Calculated properties

We ran DFT (PBE) on NaSr3BiO6 (R-3c, No. 167) (+2.4% uniaxial strain parallel to [1-100]) and found that its energy relative to the unstrained cell is 2.464 meV/atom and its uniaxial stress, positive in tension is 2.232 GPa. When LaYAl2O6 (R32, No. 155) (under biaxial strain of -1.2% in the (0001) plane) is calculated with MACE-MPA-0 (machine-learned potential), the energy relative to the unstrained cell is 4.426 meV/atom and the mean in-plane stress, positive in tension is -5.532 GPa. We ran SevenNet-l3i5 (machine-learned potential) on ZnGeCSe (I212121) (+4.5% biaxial strain in the (100) plane, other dimensions held) and found that its energy relative to the unstrained cell is 38.03 meV/atom and its mean in-plane stress, positive in tension is 7.125 GPa. We ran MACE-MPA-0 (machine-learned potential) on strontium copper tellurate (Sr2CuTeO6) (I4/m, No. 87) (+2.4% equibiaxial strain in (001), other strain components zero) and found that its energy relative to the unstrained cell is 10.98 meV/atom and its mean in-plane stress, positive in tension is 5.263 GPa. When tantala (Ta2O5) (Cmmm, No. 65) (under uniaxial strain of +1.5% in the [010] direction, other dimensions fixed) is calculated with SevenNet-0 (machine-learned potential), the energy relative to the unstrained cell is 3.522 meV/atom and the uniaxial stress, positive in tension is 5.172 GPa. We ran Stillinger-Weber (force field) on an atomically thin sheet of tungsten disulphide (WS2) (uniaxially strained by +3% along a shortest lattice vector) and found that its energy relative to the unstrained cell is 9.312 meV/atom and its uniaxial stress, positive in tension is 3.452 N/m. We ran PBEsol+D3 on Al2CS (P3m1) (-2.4% biaxial strain in the (11-20) plane) and found that its energy relative to the unstrained cell is 12.68 meV/atom and its mean in-plane stress, positive in tension is -5.692 GPa. We ran CHGNet 0.3.0 (machine-learned potential) on HgZnSSe (R3m) (+2% uniaxial strain along [0001], other dimensions held) and found that its energy relative to the unstrained cell is 2.259 meV/atom and its uniaxial stress, positive in tension is 1.266 GPa. When zinc-blende SiGe (F-43m) (-0.75% biaxial strain in the (001) plane) is calculated with Tersoff (force field), the energy relative to the unstrained cell is 1.158 meV/atom and the mean in-plane stress, positive in tension is -1.171 GPa. We ran DFT (PBE) on MgCd2S3 (P63mc, No. 186) (+2% equibiaxial strain in (10-10), other strain components zero) and found that its energy relative to the unstrained cell is 6.441 meV/atom and its mean in-plane stress, positive in tension is 2.224 GPa. When α-Si3N4 (P31c) (+1.6% uniaxial strain along [0001], other dimensions held) is calculated with GFN1-xTB (tight binding), the energy relative to the unstrained cell is 3.086 meV/atom and the uniaxial stress, positive in tension is 5.303 GPa. When PdNiSi2 (Pmm2) (-0.75% uniaxial strain along [001]) is calculated with PET-OMat-S (machine-learned potential) (remark: doubtful), the energy relative to the unstrained cell is 0.401 meV/atom and the uniaxial stress, positive in tension is -1.503 GPa.